First-principles data

When a Sn substitutional on Zr (Sn_Zr) (site 4 of 4) in Zr₄VCN₄ (space group No. 8) (1 in every 12 substituted) is calculated with HSE06 hybrid DFT, the substitution energy E_sub is 6.79 eV.